When TiGe (space group F-43m) is calculated with AM05 (remark: without LO-TO splitting), the top optical phonon is 243 cm-1. When Ba2FeNbO6 (BFN) (space group P4/mmm) is calculated with r2SCAN meta-GGA (remark: not the ground state), the lattice constant a is 4.032 Å, the lattice constant c is 8.267 Å, the density is 6.416 g/cm³ and the mean distance to the nearest neighbour is 2.149 Å. We ran SevenNet-0 (machine-learned potential) on Sc4GaN5 (space group Immm) and found that its bulk modulus is 206 GPa. We ran DFT (PBEsol) on double perovskite Cs2AgInF6 (space group Fm-3m) (under uniaxial strain of +1.5% in the [001] direction) and found that its mean electron mass is 0.42 m_e. When hexagonal delafossite copper scandium oxide (under biaxial strain of -3% in the (0001) plane, other dimensions fixed) is calculated with DFT (PBEsol), the energy relative to the unstrained cell is 23.94 meV/atom. We ran DFT-LDA on SrAg2Si2 (space group I4/mmm) and found that its energy of formation is -0.38 eV/atom. When Zr6TiN7 (space group R-3m) ((0001) in-plane biaxial strain of +0.5%) is calculated with DFT-LDA, the strain normal to the (0001) plane is -0.430 %. When SnBi4Te7 (space group P-3m1) (+1.5% biaxial strain in the (0001) plane) is calculated with GFN1-xTB (tight binding), the energy relative to the unstrained cell is 2.185 meV/atom and the mean in-plane stress, positive in tension is 0.774 GPa. When an atomically thin sheet of In2Sb2S3Te2Se (in the unit cell of Bi2Sb2S3Te2Se) is calculated with DFT (PBEsol) (remark: doubtful), the ionization energy is 5.07 eV. When CdZn4S5 (space group R3m) is calculated with DFT (PBEsol), the lattice constant a is 3.843 Å, the lattice constant c is 47.60 Å, the density is 4.371 g/cm³ and the mean distance to the nearest neighbour is 2.337 Å. We ran DFT-LDA on Nowotny–Juza lithium zinc phosphide (uniaxially strained by +1% along [001], zero transverse strain) and found that its energy relative to the unstrained cell is 0.642 meV/atom and its uniaxial stress, positive in tension is 1.403 GPa. We ran DFT (PBEsol) on TiCrN (space group P3m1) and found that its bulk modulus is 230 GPa.